Simulation summary

With HSE06, we obtain for cubic Ba2BiTaO6 (Fm-3m) (at 2.5 GPa) an electron band mass of 0.73 mₑ.